DFT results

HSE06 on r²SCAN geometries predicts that a Ga atom (bonded to 4 O; 2.93 Å from the defect) at an O vacancy (charge +2; the missing O was bonded to 2 Ga and 1 Zn; nearest metals Ga at 2.5 Å, Ga at 2.9 Å, Zn at 3.0 Å, Ga at 3.6 Å and In at 3.8 Å) in low-density a-InGaZnO₄ (ρ = 4.75 g/cm³) (remark: such values missed their lab check; a learned potential made the glass) has a quadrupole coupling C_Q of ⁷¹Ga of 21.4 MHz.